DFT results

formula; symmetry; theory; formation enthalpy [eV per atom]
MoCuSi2; C2/m; DFT (r2SCAN); -0.32
Pd13As2; P-1; DFT (r2SCAN); -0.18